α-calcium fluoride, Sn(i) defect, minimum-energy geometry along the jump path | DD-r2SCAN (remark: depends on the cell's size; a rival form or path lies close; not checked against measurements) | Ω_rel at q = 0: 32.2 Å^3
iron cluster containing 6 atoms, supported on molybdenum(110), most favorable lying-down configuration | r2SCAN+rVV10 | shortest Fe-Fe bond length in the cluster: 2.51 Å | d_min to surface Mo: 2.41 Å | cluster net charge from Bader analysis: -0.33 e | net spin magnetisation of the cluster by Hirshfeld partitioning: 18.4 Bohr magnetons | cluster–substrate binding energy excluding the relaxation of the detached cluster (positive = bound): 17.19 eV
hydroxylated m-HfO2(-111) with 2.3 terminal and 2.3 bridging OH groups per nm², band of the bend of OH bonded to two Hf (the highest in wavenumber of 4 such; one mode per cell) at the reacting site after the step O-HfCl3* + H2O → O-HfCl2(OH)* + HCl (earlier: HfCl4 binds at O-H and loses Cl as HCl), cell area 1.3 nm² | GGA-PBEsol (remark: not checked against measurements; the product may have lower forms; rough, from few k-points) | IIR per cell (in-plane, x + y): 130 km/mol
reaction WF5(OH)(g) + e⁻ → WF5⁺(g) + OH⁻(g) + e⁻ | CCSD(T)//ωB97X-D3(BJ) (remark: not checked against measurements) | thermochemical threshold Eth(0 K): 11.45 eV
monoclinic zirconia, Ag(Zr) defect, total magnetization (μB): 1 for q = -2, 0 for q = -3 | HISS + one-dimensional multiphonon theory with HSE06 coupling (remark: such values missed their lab check badly, and real capture can be far faster) | electron-capture cross section of the -2 charge state at room temperature, direct multiphonon process: 6.3e-24 cm²
a-InGaZnO4 (cooling rate 3 K/ps), O atom (bonded to 1 In, 1 Ga and 2 Zn; 3.83 Å from the defect) at interstitial H (charge -1; as a hydroxyl; nearest metals Ga at 2.4 Å, Ga at 2.4 Å, Zn at 2.6 Å, Ga at 3.2 Å and Ga at 3.3 Å) | LAK on r2SCAN geometries (remark: such values missed their lab check; a learned potential made the glass; it may ionize in a larger cell; metals trap two of the electrons, and in HSE06 such forms are almost never as stable as charge +1; the sign means little, as η is near 1) | ¹⁷O QCC (C_Q): -1.46 MHz
(101) surface of α-cristobalite SiO2 with 4.9 Q³ silanols/nm², band of the C-H stretch of CH bonded to two C and O (one mode per cell) at the reacting site after the step O-SiMe3* + AlMe2(OiPr) → O-AlMe(OiPr)* + SiMe4 (earlier: SiMe3(NMe2) binds at O-H and loses NMe2 as HNMe2), cell area 1.6 nm² | r2SCAN+rVV10 (remark: not checked against measurements; the product may have lower forms) | out-of-plane IR intensity per cell: 0.5 km/mol
zinc-blende ZnS(110) surface with one H2S for every top-layer Zn, a third of them dissociated into SH and H, Si atom (in Cl5Si2; bonded to 3 Cl and Si) of the adsorbed product of the step S-H* + Si2Cl6 → S-Si(SiCl3)Cl2* + HCl (SiCl3 = trichlorosilyl), θ = 0.82 nm⁻² | HSE06 ΔSCF on r2SCAN+rVV10 geometries (remark: not checked against measurements; the surface is metastable, as it has a lower form; the product may have lower forms) | Si 2p3/2 binding energy shift relative to Si bonded to 3 Cl and Si in gas-phase Si2Cl6: -1.44 eV
zinc-blende GaAs (F-43m), Ga on As's site next to Si on As's site, charge +1, spin 1, about Cs symmetry, nucleus: Ga with 3 As at 2.43 to 2.46 Å and 1 Ga at 2.58 Å, 2.58 Å from the atom with the most spin | HSE (remark: the ground state is unsure; the isotropic part lacks core polarization) | A_iso(⁶⁹Ga): 43.0 MHz | b(⁶⁹Ga) (axial hf term, A∥ = a + 2b): 23.8 MHz
alpha-Al2O3 (R-3c), interstitial Ru, charge -1, spin 1/2, about C1 symmetry, nucleus: Al with 6 O at 1.86 to 2.05 Å, 2.88 Å from the atom with the most spin | DD-PBE0 on HSE06 geometries (remark: this charge is never the stable one; the isotropic part lacks core polarization) | isotropic hyperfine parameter a for ²⁷Al: -10.7 MHz | ²⁷Al anisotropic hyperfine constant b (A∥ = a + 2b): 1.30 MHz
the reactant complex of the gas-phase ligand exchange TaF5 + In(CH3)3 → Ta(CH3)F4 + In(CH3)2F, singlet | ωB97M-V//ωB97X-D3(BJ) (remark: not checked against measurements) | ΔH_298 with respect to the isolated reactants: -13.7 kJ/mol
polar orthorhombic (Pca21) HfO2 with Be on 3.12% of the cation sites and compensating vacancies on 1.56% of the O sites, (001) film at -2% biaxial strain, one quasi-random Hf31BeO63 cell, uniform polarization reversal through the tetragonal structure | GGA-PBEsol (remark: the same calculation in r2SCAN+rVV10 missed its lab check; the tetragonal structure is distorted; real films switch at far lower fields) | Ec,int from the path's maximum slope, forward direction: 14.6 MV/cm | intrinsic coercive field from the maximum slope of the switching path, backward: 12.9 MV/cm
gaseous (CF3)2C=CH2, name: hexafluoroisobutene | binary-encounter-Bethe (BEB) theory on G0W0 levels//ωB97X-D3(BJ) (remark: not checked against measurements) | Maxwellian EII rate coefficient at kT_e = 2 eV: 5e-17 m³/s | Maxwellian EII rate coefficient at kT_e = 3 eV: 7e-16 m³/s | Maxwellian EII rate coefficient at kT_e = 5 eV: 7.3e-15 m³/s | Maxwellian EII rate coefficient at kT_e = 10 eV: 5.7e-14 m³/s
N substituting for O near the a-Al2O3/a-InGa3Zn2O8 interface, d = 1.8 Å from interface 1 into a-Al2O3, first shell 2 Al / 1 Ga | HISS (remark: one site in one model; shallow levels aren't counted; includes a wider rearrangement of the stack; a more oxidized form may be more stable) | preferred charge state for a Fermi level at the valence band top of amorphous InGa3Zn2O8: 3 e | most stable charge state when EF lies at the CBM of a-InGa3Zn2O8: -1 e
magnesium oxide (MgO), Li(Mg)–N(O), charge -1, spin 1/2, about C4v symmetry, nucleus: Mg with 5 O at 2.08 to 2.15 Å and 1 N at 2.10 Å, 2.1 Å from the atom with the most spin, mean of 4 alike | DD-PBE0 on HSE06 geometries | ²⁵Mg quadrupolar coupling constant CQ: -5.78 MHz | Voronoi spin population of the atom: -0.002 electrons
*N2O → *N2 + *O on CO*-precovered Rh(111), 9.9 CO* nm⁻², surface cell area 1.01 nm² | harmonic transition-state theory on rev-vdW-DF2 (remark: this method missed its lab check on clean surfaces' barriers; the saddle is mainly another motion than the bond's breaking) | log10 of the rate constant of the forward reaction in s⁻¹ at 200 °C: 2.8 | log10 of the rate constant of the forward reaction in s⁻¹ at 300 °C: 4.4 | log10 of the rate constant of the forward reaction in s⁻¹ at 400 °C: 5.6 | log10(k_rev/s⁻¹) at 300 °C, per site at unit coverages: -10.5 | log10 of the reactive sticking probability at 300 °C, assuming no blocking by the layer: -6.8
amorphous oxide with a metal composition of In:Ga:Zn = 1:1:4, Zn atom (bonded to 4 O; 3.46 Å from the defect) at an O vacancy holding two H (charge 0; as two H on metals; the missing O was bonded to 1 In, 1 Ga and 2 Zn; nearest metals Ga at 1.8 Å, Zn at 2.1 Å, In at 2.4 Å, Zn at 2.6 Å and Ga at 3.3 Å) | HSE06 on r2SCAN geometries (remark: such values missed their lab check; a learned potential made the glass) | ⁶⁷Zn quadrupole coupling constant (C_Q): -20.6 MHz
the reaction Ru(Me-amd)2(CO)2* + O* → Ru(Me-amd)2(CO)* + CO2* on Ru(0001), Me-amd: N,N'-dimethylacetamidinate | optB88-vdW//rev-vdW-DF2 (remark: the same calculation in rev-vdW-DF2 missed its lab check; the saddle is only one stage's, and another may be higher; a lower path, on which other bonds change too, may exist; the barrier may be far too high, as the path may not begin at the reactant's lowest pose; DFT didn't follow the whole path) | barrier height from the separately adsorbed reactants: 2.19 eV
Si(100) p(2×2) with buckled dimers and no adsorbates, reaction ZrCp(NMe2)3 → Zr(C5H5)(NMe2)2* + NMe2* (dissociative adsorption), 1.18 nm² supercell | r2SCAN+rVV10 (remark: this method missed its lab check on barriers; crowded by its periodic images) | ΔE‡ relative to the adsorbed reactants: 0.45 eV | transition state energy ETS referenced to the non-interacting reactants: -3.22 eV | ΔE‡_rev: 0.78 eV
gaseous Hf(CH2SiH2CH2SiH2OCH3)(MeCp)2(CH3) | ωB97X-D3(BJ) | dipole moment μ: 1.66 D
gaseous SiO(OH)2, name: dihydroxooxosilicon | binary-encounter-Bethe (BEB) theory on G0W0 levels//ωB97X-D3(BJ) (remark: not checked against measurements) | electron energy E_max at peak ionization cross section: 90 eV
indium nitride (InN), vanadium at the In position, +2 charge state, 1 × 10²⁰ defects per cm³, excluding phonon scattering by free carriers | PBEsol (partly with r2SCAN force constants) + T-matrix and Boltzmann transport (remark: the same calculation in r2SCAN missed its lab check on dopants that give free carriers; the change in the bonds probably reaches beyond the atoms calculated; from a small supercell, whose images affect the defect strongly; the host's gap nearly or wholly closes in this functional) | average phonon-defect scattering rate at 0.5 THz due to the mass difference only: 0.0065 ns⁻¹ | average phonon-defect scattering rate at 1 THz due to the mass difference only: 0.10 ns⁻¹ | average phonon-defect scattering rate at 1.5 THz due to the mass difference only: 0.50 ns⁻¹ | average phonon-defect scattering rate at 2 THz due to the mass difference only: 1.6 ns⁻¹ | average phonon-defect scattering rate at 3 THz due to the mass difference only: 15 ns⁻¹ | average phonon-defect scattering rate at 4 THz due to the mass difference only: 38 ns⁻¹
W(110) (clean surface), surface W atom (bonded to H and 10 W; level with the adsorbate-free surface's top heavy atom; one of 7 alike) beside the adsorbed product of the step SiH2* → SiH* + H* (earlier: SiH4 dissociates at its bond to H, then the fragment gives H to the face), θ = 0.88 nm⁻² | r2SCAN ΔSCF on r2SCAN+rVV10 geometries (remark: its lab check passed, but had no case like this; the product may have lower forms) | EB(W 4f7/2) (EF = 0, calibrated to one experimental line): 31.21 eV | W 4f7/2 relative binding energy (substrate line set to zero): -0.18 eV | ΔBE_initial(W 4f7/2) vs. substrate peak: 0.01 eV | W 4f7/2 XPS shift due to final-state effects, measured from the substrate's own peak: -0.19 eV
periodic bulk crystal of SnF4 (I4/mmm), etch reaction SnF4(s) + 2 CH3SH(g) → SnF2(SCH3)2(g) + 2 HF(g) | RPBE//r2SCAN+rVV10 (remark: only r2SCAN+rVV10 has a lab check's verdict) | overall reaction energy per atom removed: -0.16 eV
amorphous In2O3, O atom (bonded to 3 In; 3.54 Å from the defect) at interstitial H (charge +1; as a hydroxyl; nearest metals In at 2.7 Å, In at 2.7 Å, In at 2.7 Å, In at 3.2 Å and In at 3.8 Å) | HSE06 on r2SCAN geometries (remark: such values missed their lab check; a learned potential made the glass; the structure isn't a minimum in HSE06) | ¹⁷O QCC (C_Q): 6.07 MHz
the gas-phase dissociation Pt(CO)3(CNMe) → Pt(CO)2(CNMe) + CO, CNMe: methyl isocyanide | PBE0-D3(BJ)//ωB97X-D3(BJ) (remark: not checked against measurements) | energy required to break the bond at T = 0 K: 0.73 eV
tungsten disilicide (WSi2) (I4/mmm), vacancy-mediated migration of Bi, Si sublattice, paired with V_Si, rich limits at the elemental references or the onset of spontaneous vacancy formation, other compounds not considered | PBEsol on r2SCAN geometries (remark: the same calculation in r2SCAN missed its lab check; may not be converged with the cell's size; diffusion in real samples may be far faster) | activation energy for diffusion including vacancy formation in the tungsten-rich limit: 1.54 eV | activation energy for diffusion including vacancy formation in the silicon-rich limit: 2.21 eV
amorphous Ga2O3 (a-Ga2O3), O atom (bonded to 3 Ga; to 4 Ga without the defect; 2.35 Å from the defect) at an O vacancy (charge 0; the missing O was bonded to 4 Ga; nearest metals Ga at 2.0 Å, Ga at 2.1 Å, Ga at 2.3 Å, Ga at 2.3 Å and Ga at 3.1 Å) | r²SCAN (remark: not checked against measurements; a learned potential made the glass; with the core hole its sign may differ) | O 1s XPS binding energy shift (initial-state approximation) referenced to the mean of all O sites in the defect-free film: 0.33 eV | initial-state O 1s core-level binding energy shift relative to the same atom in the defect-free structure: 0.46 eV
non-crystalline As2Se3, reaction As-Se + NH3 → As-NH2 + H-Se of one molecule with one As-Se bond, one bond chosen as representative, 2.5 Å long, coordination 3 Se at the attacked As and 2 As at the leaving Se, angle at that Se 88° | transition-state theory on r2SCAN+rVV10 (remark: not checked against measurements; a learned potential made the glass; the attacked bond doesn't fully break; no tunnelling or back reaction) | log10 of the attempt frequency in s⁻¹ at 900 °C, including the zero-point energy factor: 12.9
disilicon dinitride oxide (Si2N2O), O primary knock-on atom (PKA), sinoite structure, axes c < b < a, PKA bonded to 2 Si, 200-atom supercell, 0 K, recoil about 3° off [001] and 79° from the nearest bond direction, impact parameter 0.2 Å to the O atom 4.8 Å ahead, single trajectory at 17.2 eV PKA energy | r2SCAN molecular dynamics (remark: may be off, as a trajectory didn't conserve energy well) | time of maximum potential energy: 90.0 fs | PKA displacement at the potential energy maximum: 4.39 Å | minimum N–N distance reached in the cell: 2.50 Å | minimum N–O pair separation r_min attained in the simulation box: 2.07 Å | minimum N–Si pair separation r_min attained in the simulation box: 1.61 Å | minimum O–O distance reached in the cell: 1.27 Å
palladium cluster (n = 2) on a monolayer MoTe2 support, putative global minimum, unreacted with the surface | r2SCAN+rVV10 (remark: this method missed its lab check) | energy released per atom when isolated adatoms aggregate into the cluster (positive if exothermic): -0.09 eV | E_(N−1) + E1 − EN (adsorbed clusters and isolated adatom): -0.19 eV | energy released per atom on forming the adsorbed cluster from free gas-phase atoms (positive if exothermic): 2.77 eV
4H-SiC (P63mc), Mg on Si's site next to P on Si's site, in its lowest form at each charge | HSE (remark: not checked against measurements) | lowest principal value of the force dipole tensor at defect charge q = 0 (positive when it dilates the crystal): 3.0 eV | second-largest principal component of the elastic dipole tensor for charge state 0 (positive if the defect expands the lattice): 6.8 eV | maximum eigenvalue of the elastic dipole tensor Pij for q = 0 (positive = expansive): 10.8 eV